BaSrAg2H6 (barium strontium silver hydride) in C2/c by r2SCAN meta-GGA => distance to the next valence band 0.93 eV
C6H4BrNO2 in P21/c by r2SCAN+rVV10 => distance to the next valence band 0.00 eV
Fr3KPo2 in P-4m2 by r2SCAN+rVV10 => distance to the next valence band 0.05 eV
Ta2Ru3Ge2 (tantalum ruthenium germanide) in R3m by r2SCAN meta-GGA => distance to the next valence band 0.00 eV
yttrium(III) iodide in R-3 by r2SCAN+rVV10 => distance to the next valence band 0.03 eV
CsK2HgBr5 (cesium potassium mercury bromide) in Immm by r2SCAN+rVV10 => distance to the next valence band 0.29 eV
KTlSiTe2S in C2/m by r2SCAN+rVV10 => distance to the next valence band 0.04 eV
Cs3Sr2I2Cl5 in I4/mmm by r2SCAN+rVV10 => distance to the next valence band 0.00 eV
TlSc(BO3)2 in R-3 by r2SCAN meta-GGA => distance to the next valence band 0.41 eV
K3PrY2Te6 in C2/m by r2SCAN+rVV10 => distance to the next valence band 0.00 eV
Cs-Rb-Mg-Pb compound Cs3RbMg2Pb2 in Pm by r2SCAN meta-GGA => distance to the next valence band 0.04 eV
RbLaCdO3 in P21/m by r2SCAN meta-GGA => distance to the next valence band 0.00 eV
SrPdF4 (strontium palladium fluoride) in I4/mcm by r2SCAN meta-GGA => distance to the next valence band 0.00 eV
CaCuScTe2S in Cmcm by r2SCAN meta-GGA => distance to the next valence band 0.02 eV
MoTeSe in P63mc by r2SCAN+rVV10 => distance to the next valence band 0.09 eV
TlSm2F7 (thallium samarium fluoride) in Cmmm by r2SCAN meta-GGA => distance to the next valence band 0.39 eV